Simulation summary

Q: What does r²SCAN+rVV10 give for polar orthorhombic (Pca21) ZrO2 with Ba on 3.12% of the cation sites and compensating vacancies on 1.56% of the O sites (stress-free, one quasi-random Zr31BaO63 cell, single domain, axis 1 the long one and 3 along the polarization as counted from fluorite) (remark: not checked against measurements)?
A: The piezoelectric constant d33 is -2.6 pm/V, the piezoelectric constant d31 is -2.3 pm/V, the piezoelectric constant d32 is -4.2 pm/V, the piezoelectric constant d15 is -3.2 pm/V, the piezoelectric constant d24 is 7.6 pm/V and the piezoelectric constant d33,f of a clamped film (along c) is -4.62 pm/V.

Q: What does PBEsol give for wurtzite-type Al0.75Sc0.25N with zinc substituted on 2.08% and silicon on 2.08% of the cation sites (stress-free, Al34Sc12SiZnN48 SQS supercell, one configuration, monodomain) (remark: the same calculation in r2SCAN+rVV10 missed its lab check)?
A: The piezoelectric constant d33 is 16.6 pm/V, the piezoelectric constant d31 is -6.2 pm/V, the piezoelectric constant d15 is -3.1 pm/V and the piezoelectric constant d33,f of a clamped film (along c) is 9.73 pm/V.

Task: estimate the PBEsol result for wurtzite-type AlN with magnesium substituted on 4.17% and titanium on 4.17% of the cation sites (stress-free, Al44Mg2Ti2N48 SQS supercell, one configuration, monodomain) (remark: the same calculation in r2SCAN+rVV10 missed its lab check).
Answer: piezoelectric constant d33 7.3 pm/V, piezoelectric constant d31 -2.9 pm/V, piezoelectric constant d15 -3.0 pm/V and piezoelectric constant d33,f of a clamped film (along c) 5.25 pm/V

Task: estimate the LDA result for Sc- and Nb-codoped o-Hf0.5Zr0.5O2 (Pca2₁), Sc at 12.5% and Nb at 12.5% of the cation sublattice (0 GPa, Hf12Zr12Sc4Nb4O64 quasirandom supercell, single configuration, single domain, 1-axis on the long axis, 3-axis on the polarization vector as defined from cubic fluorite) (remark: not checked against measurements).
Answer: piezoelectric constant d33 -2.7 pm/V, piezoelectric constant d31 -2.2 pm/V, piezoelectric constant d32 -2.4 pm/V, piezoelectric constant d15 -2.8 pm/V, piezoelectric constant d24 8.6 pm/V and piezoelectric constant d33,f of a clamped film (along c) -4.27 pm/V

Q: What does r²SCAN+rVV10 give for wurtzite GaN with Ti on 18.8% of the cation sites and compensating vacancies on 6.25% of the cation sites (stress-free, one quasi-random Ga36Ti9N48 cell, single domain) (remark: this method missed its lab check)?
A: The piezoelectric constant d33 is 4.9 pm/V, the piezoelectric constant d31 is -1.9 pm/V, the piezoelectric constant d15 is -2.2 pm/V and the piezoelectric constant d33,f of a clamped film (along c) is 3.64 pm/V.

Q: What does PBEsol give for polar orthorhombic (Pca21) HfO2 with Si on 3.12% of the cation sites and Sn on 3.12% of the cation sites (stress-free, one quasi-random Hf30SiSnO64 cell, single domain, axis 1 the long one and 3 along the polarization as counted from fluorite) (remark: not checked against measurements)?
A: The piezoelectric constant d33 is -2.4 pm/V, the piezoelectric constant d31 is -6.2 pm/V, the piezoelectric constant d32 is -1.6 pm/V, the piezoelectric constant d15 is -6.4 pm/V, the piezoelectric constant d24 is 8.8 pm/V and the piezoelectric constant d33,f of a clamped film (along c) is -4.40 pm/V.

Q: What does r²SCAN+rVV10 give for wurtzite AlN doped with 4.17% Sc on the cation sites (stress-free, Al46Sc2N48 SQS supercell, one configuration, monodomain)?
A: The piezoelectric constant d33 is 6.0 pm/V, the piezoelectric constant d31 is -2.4 pm/V, the piezoelectric constant d15 is -2.6 pm/V and the piezoelectric constant d33,f of a clamped film (along c) is 4.48 pm/V.

Task: estimate the r²SCAN+rVV10 result for polar o-Hf0.5Zr0.5O2 with 6.25% of the cations replaced by Be and 3.12% of the O sites left vacant as compensation (0 GPa, Hf15Zr15Be2O62 quasirandom supercell, single configuration, single domain, 1-axis on the long axis, 3-axis on the polarization vector as defined from cubic fluorite) (remark: not checked against measurements).
Answer: piezoelectric constant d33 -0.4 pm/V, piezoelectric constant d31 -1.5 pm/V, piezoelectric constant d32 -2.0 pm/V, piezoelectric constant d15 0.4 pm/V, piezoelectric constant d24 10.7 pm/V and piezoelectric constant d33,f of a clamped film (along c) -1.52 pm/V

Q: What does r²SCAN+rVV10 give for polar orthorhombic Hf0.5Zr0.5O2 doped with 3.12% Mg (cation-site basis) with both compensating (1.56%) and uncompensated (3.12%) vacancies on the O sites (0 GPa, Zr16Hf15MgO61 quasirandom supercell, single configuration, single domain, 1-axis on the long axis, 3-axis on the polarization vector as defined from cubic fluorite) (remark: not checked against measurements)?
A: The piezoelectric constant d33 is -2.7 pm/V, the piezoelectric constant d31 is -1.0 pm/V, the piezoelectric constant d32 is -2.1 pm/V, the piezoelectric constant d15 is -0.2 pm/V, the piezoelectric constant d24 is 11.3 pm/V and the piezoelectric constant d33,f of a clamped film (along c) is -3.64 pm/V.

Task: estimate the r2SCAN result for AlN (wurtzite), La content 8.33% of all cation sites, La in alternate (0001) layers only (σ = 0, Al44La4N48 supercell, monodomain) (remark: the same calculation in r2SCAN+rVV10 missed its lab check).
Answer: piezoelectric constant d33 4.6 pm/V, piezoelectric constant d31 -2.1 pm/V, piezoelectric constant d15 -4.9 pm/V and piezoelectric constant d33,f of a clamped film (along c) 3.38 pm/V

Q: What does LDA give for Pca2_1 HfO2:Si with 3.12% Si on the cation sublattice and 1.56% uncompensated O vacancies on the O sublattice (0 GPa, Hf31SiO63 quasirandom supercell, single configuration, single domain, 1-axis on the long axis, 3-axis on the polarization vector as defined from cubic fluorite) (remark: not checked against measurements)?
A: The piezoelectric constant d33 is -3.1 pm/V, the piezoelectric constant d31 is -1.4 pm/V, the piezoelectric constant d32 is -1.4 pm/V, the piezoelectric constant d15 is -2.0 pm/V, the piezoelectric constant d24 is 8.4 pm/V and the piezoelectric constant d33,f of a clamped film (along c) is -4.10 pm/V.

Task: estimate the r2SCAN result for wurtzite BeO doped with 25% Mg on the cation sites (stress-free, Be36Mg12O48 SQS supercell, one configuration, monodomain) (remark: not checked against measurements).
Answer: piezoelectric constant d33 6.2 pm/V, piezoelectric constant d31 -2.8 pm/V, piezoelectric constant d15 -1.7 pm/V and piezoelectric constant d33,f of a clamped film (along c) 4.12 pm/V

Q: What does LDA give for wurtzite Al0.67Sc0.33N doped with 16.7% Ga on the cation sites (stress-free, Al24Sc16Ga8N48 SQS supercell, one configuration, monodomain) (remark: the same calculation in r2SCAN+rVV10 missed its lab check)?
A: The piezoelectric constant d33 is 25.8 pm/V, the piezoelectric constant d31 is -9.4 pm/V, the piezoelectric constant d15 is -2.9 pm/V and the piezoelectric constant d33,f of a clamped film (along c) is 12.92 pm/V.

Q: What does PBEsol give for polar orthorhombic (Pca21) ZrO2 with 6.25% Ge on the cation sites, the dopants filling adjacent cation planes in turn, normal to the b axis (zero stress, Zr30Ge2O64 supercell, single domain, axis 1 ∥ long axis, axis 3 ∥ P (fluorite reference)) (remark: not checked against measurements)?
A: The piezoelectric constant d33 is -3.5 pm/V, the piezoelectric constant d31 is -3.1 pm/V, the piezoelectric constant d32 is -3.6 pm/V, the piezoelectric constant d15 is -6.4 pm/V, the piezoelectric constant d24 is 13.3 pm/V and the piezoelectric constant d33,f of a clamped film (along c) is -5.49 pm/V.

Task: estimate the HSE06 result for polar o-HfO2 with 18.8% of the cations replaced by Dy and 4.69% of the O sites left vacant as compensation (0 GPa, Hf26Dy6O61 quasirandom supercell, single configuration, single domain, 1-axis on the long axis, 3-axis on the polarization vector as defined from cubic fluorite) (remark: not checked against measurements; the polar phase is strongly distorted).
Answer: piezoelectric constant d33 -0.5 pm/V, piezoelectric constant d31 0.5 pm/V, piezoelectric constant d32 -0.5 pm/V, piezoelectric constant d15 3.6 pm/V, piezoelectric constant d24 7.8 pm/V and piezoelectric constant d33,f of a clamped film (along c) -0.48 pm/V

Q: What does r2SCAN give for wurtzite Zn0.67Mg0.33O doped with 8.33% Ca on the cation sites (stress-free, Zn28Mg16Ca4O48 SQS supercell, one configuration, monodomain) (remark: the same calculation in r2SCAN+rVV10 missed its lab check)?
A: The piezoelectric constant d33 is 20.4 pm/V, the piezoelectric constant d31 is -8.8 pm/V, the piezoelectric constant d15 is -10.5 pm/V and the piezoelectric constant d33,f of a clamped film (along c) is 9.45 pm/V.

Task: estimate the PBEsol result for HfO2:Ti (Pca2₁, Ti on 3.12% of cation sites) (0 GPa, Hf31TiO64 quasirandom supercell, single configuration, single domain, 1-axis on the long axis, 3-axis on the polarization vector as defined from cubic fluorite) (remark: not checked against measurements).
Answer: piezoelectric constant d33 -2.0 pm/V, piezoelectric constant d31 -3.4 pm/V, piezoelectric constant d32 -2.0 pm/V, piezoelectric constant d15 -3.4 pm/V, piezoelectric constant d24 7.7 pm/V and piezoelectric constant d33,f of a clamped film (along c) -3.64 pm/V

Q: What does HSE06 give for wurtzite-type GaN with calcium substituted on 16.7% and niobium on 8.33% of the cation sites (stress-free, Ga36Ca8Nb4N48 SQS supercell, one configuration, monodomain) (remark: the same calculation in r2SCAN+rVV10 missed its lab check)?
A: The piezoelectric constant d33 is 5.9 pm/V, the piezoelectric constant d31 is -2.6 pm/V, the piezoelectric constant d15 is -4.0 pm/V and the piezoelectric constant d33,f of a clamped film (along c) is 3.78 pm/V.

Task: estimate the r²SCAN+rVV10 result for wurtzite Al0.75Sc0.25N doped with 33.3% Ga on the cation sites (stress-free, Al20Ga16Sc12N48 SQS supercell, one configuration, monodomain) (remark: this method missed its lab check).
Answer: piezoelectric constant d33 11.1 pm/V, piezoelectric constant d31 -4.3 pm/V, piezoelectric constant d15 -3.0 pm/V and piezoelectric constant d33,f of a clamped film (along c) 6.95 pm/V

Q: What does LDA give for wurtzite-type GaN with magnesium substituted on 25% and germanium on 25% of the cation sites (stress-free, Ga24Mg12Ge12N48 SQS supercell, one configuration, monodomain) (remark: the same calculation in r2SCAN+rVV10 missed its lab check)?
A: The piezoelectric constant d33 is 4.2 pm/V, the piezoelectric constant d31 is -2.0 pm/V, the piezoelectric constant d15 is -3.8 pm/V and the piezoelectric constant d33,f of a clamped film (along c) is 3.01 pm/V.

Q: What does HSE06 give for Ge- and Ti-codoped o-Hf0.5Zr0.5O2 (Pca2₁), Ge at 3.12% and Ti at 3.12% of the cation sublattice (0 GPa, Hf15Zr15GeTiO64 quasirandom supercell, single configuration, single domain, 1-axis on the long axis, 3-axis on the polarization vector as defined from cubic fluorite) (remark: not checked against measurements)?
A: The piezoelectric constant d33 is -2.1 pm/V, the piezoelectric constant d31 is -9.7 pm/V, the piezoelectric constant d32 is -1.7 pm/V, the piezoelectric constant d15 is -9.1 pm/V, the piezoelectric constant d24 is 8.4 pm/V and the piezoelectric constant d33,f of a clamped film (along c) is -4.38 pm/V.

Task: estimate the PBEsol result for wurtzite AlN with Mg on 33.3% of the cation sites and V on 16.7% of the cation sites (stress-free, one quasi-random Al24Mg16V8N48 cell, single domain) (remark: the same calculation in r2SCAN+rVV10 missed its lab check; the gap is narrow, which makes responses unsure; functionals disagree widely).
Answer: piezoelectric constant d33 26.8 pm/V and piezoelectric constant d33,f of a clamped film (along c) 15.23 pm/V

Task: estimate the r2SCAN result for wurtzite AlN with Sc on 29.2% of the cation sites (stress-free, one quasi-random Al34Sc14N48 cell, single domain).
Answer: piezoelectric constant d33 15.8 pm/V, piezoelectric constant d31 -5.9 pm/V, piezoelectric constant d15 -2.4 pm/V and piezoelectric constant d33,f of a clamped film (along c) 9.43 pm/V

Q: What does HSE06 give for polar orthorhombic (Pca21) HfO2 with Y on 12.5% of the cation sites and compensating vacancies on 3.12% of the O sites, with the dopants filling adjacent cation planes in turn, normal to the polar phase's c axis (stress-free, Hf28Y4O62 cell, single domain, axis 1 the long one and 3 along the polarization as counted from fluorite) (remark: not checked against measurements; a more distorted form of the stress-free polar phase is lower)?
A: The piezoelectric constant d33 is -1.3 pm/V, the piezoelectric constant d31 is -2.8 pm/V, the piezoelectric constant d32 is -1.2 pm/V, the piezoelectric constant d15 is -1.3 pm/V, the piezoelectric constant d24 is 5.8 pm/V and the piezoelectric constant d33,f of a clamped film (along c) is -2.46 pm/V.

Task: estimate the r²SCAN+rVV10 result for ZrO2:La (Pca2₁, La on 12.5% of cation sites, 3.12% of O sites vacant for charge balance), dopants filling adjacent (010) cation planes in turn (zero stress, Zr28La4O62 supercell, single domain, axis 1 ∥ long axis, axis 3 ∥ P (fluorite reference)) (remark: not checked against measurements; linear only in small strains; functionals disagree widely).
Answer: piezoelectric constant d33 -3.3 pm/V and piezoelectric constant d33,f of a clamped film (along c) -4.02 pm/V

Q: What does LDA give for wurtzite AlN alloyed with Hf at 2.08% of the metal sites and C at 2.08% of the non-metal sites (stress-free, Al47HfCN47 SQS supercell, one configuration, monodomain) (remark: the same calculation in r2SCAN+rVV10 missed its lab check)?
A: The piezoelectric constant d33 is 7.1 pm/V, the piezoelectric constant d31 is -2.8 pm/V, the piezoelectric constant d15 is -3.0 pm/V and the piezoelectric constant d33,f of a clamped film (along c) is 5.31 pm/V.

Task: estimate the HSE06 result for polar orthorhombic (Pca21) ZrO2 with In on 3.12% of the cation sites and Nb on 3.12% of the cation sites (stress-free, one quasi-random Zr30InNbO64 cell, single domain, axis 1 the long one and 3 along the polarization as counted from fluorite) (remark: not checked against measurements).
Answer: piezoelectric constant d33 -1.6 pm/V, piezoelectric constant d31 -5.9 pm/V, piezoelectric constant d32 -2.4 pm/V, piezoelectric constant d15 -4.7 pm/V, piezoelectric constant d24 7.4 pm/V and piezoelectric constant d33,f of a clamped film (along c) -3.79 pm/V

Task: estimate the r²SCAN+rVV10 result for Al- and Nb-codoped o-HfO2 (Pca2₁), Al at 3.12% and Nb at 3.12% of the cation sublattice (0 GPa, Hf30AlNbO64 quasirandom supercell, single configuration, single domain, 1-axis on the long axis, 3-axis on the polarization vector as defined from cubic fluorite) (remark: not checked against measurements).
Answer: piezoelectric constant d33 -2.0 pm/V, piezoelectric constant d31 -4.0 pm/V, piezoelectric constant d32 -1.9 pm/V, piezoelectric constant d15 -3.5 pm/V, piezoelectric constant d24 6.9 pm/V and piezoelectric constant d33,f of a clamped film (along c) -3.67 pm/V

Task: estimate the HSE06 result for ZnO (wurtzite), Si content 2.08% of cation sites, compensating cation vacancies 2.08% of cation sites (stress-free, Zn46SiO48 SQS supercell, one configuration, monodomain) (remark: the same calculation in r2SCAN+rVV10 missed its lab check).
Answer: piezoelectric constant d33 10.2 pm/V, piezoelectric constant d31 -5.0 pm/V, piezoelectric constant d15 -10.0 pm/V and piezoelectric constant d33,f of a clamped film (along c) 5.54 pm/V

Q: What does r²SCAN+rVV10 give for wurtzite Al0.67Sc0.33N with 4.17% of the anions replaced by P (stress-free, Al32Sc16P2N46 SQS supercell, one configuration, monodomain) (remark: this method missed its lab check)?
A: The piezoelectric constant d33 is 14.8 pm/V, the piezoelectric constant d31 is -5.4 pm/V, the piezoelectric constant d15 is -2.6 pm/V and the piezoelectric constant d33,f of a clamped film (along c) is 9.18 pm/V.

Task: estimate the PBEsol result for wurtzite AlN with Be on 4.17% of the cation sites and Ge on 4.17% of the cation sites (stress-free, one quasi-random Al44Be2Ge2N48 cell, single domain) (remark: the same calculation in r2SCAN+rVV10 missed its lab check).
Answer: piezoelectric constant d33 5.7 pm/V, piezoelectric constant d31 -2.4 pm/V, piezoelectric constant d15 -2.9 pm/V and piezoelectric constant d33,f of a clamped film (along c) 4.30 pm/V

Q: What does r2SCAN give for wurtzite Al0.75Sc0.25N doped with 16.7% Y on the cation sites (stress-free, Al28Sc12Y8N48 SQS supercell, one configuration, monodomain) (remark: the same calculation in r2SCAN+rVV10 missed its lab check)?
A: The piezoelectric constant d33 is 24.9 pm/V, the piezoelectric constant d31 is -9.6 pm/V, the piezoelectric constant d15 is -3.3 pm/V and the piezoelectric constant d33,f of a clamped film (along c) is 12.54 pm/V.